DFT results

| compound | symmetry | functional | R at λ = 450 nm [%] | R at λ = 550 nm [%] | R at λ = 633 nm [%] | R at λ = 650 nm [%] |
|---|---|---|---|---|---|---|
| MoIrP | Pnma | r²SCAN | 50 | 55 | 56 | 57 |
| AlGaIrCa | C2/m, monoclinic | r²SCAN | 44 | 51 | 59 | 60 |
| Sc2PdIn8 | P4/mmm | r²SCAN | 61 | 65 | 67 | 67 |
| Y4GaGeTe2 | P2/m | r²SCAN+rVV10 | 33 | 32 | 33 | 34 |
| GaCr₃ | Fm3̄m, cubic | r²SCAN | 50 | 43 | 45 | 45 |
| Ir₂Y₃Ge₄ | C2/m, monoclinic | r²SCAN | 45 | 46 | 46 | 47 |
| Y7S8 | Fm-3m | r²SCAN | 3 | 36 | 69 | 72 |
| Al₇Ag₅ | Pmm2, orthorhombic | r²SCAN | 77 | 79 | 79 | 80 |
| Zn₃MgY₄ | Pmmm, orthorhombic | r²SCAN | 49 | 49 | 52 | 52 |
| Au₂IrLa₃ | C2/m, monoclinic | r²SCAN | 30 | 74 | 76 | 75 |
| Ga₂Rh₂Ba | Fddd, orthorhombic | r²SCAN | 45 | 53 | 54 | 54 |
| CaZn2Al2 | P4/nmm | r²SCAN | 54 | 58 | 52 | 50 |